Calculated properties

We ran DFT (PBEsol) on Pt4Cu3 (R3) and found that its bulk modulus B is 234 GPa.
We ran DFT (PBEsol) on Sc2BiGaO (P4/mmm) and found that its atomic volume is 19.0 Å3/atom.
When TlAsS2 (R3m) is calculated with DFT (r2SCAN) (remark: without LO-TO splitting), the highest-frequency Γ mode without LO–TO splitting is 274 cm-1.
We ran DFT (PBEsol) on CdBe4S2Se3 (Imm2) (-3% uniaxial strain along [010]) and found that its lowest Γ-point phonon frequency excluding acoustic modes (imaginary reported as negative) is 47.26 cm-1, its average high-frequency dielectric constant is 6.325 and its mean long-wavelength refractive index is 2.515.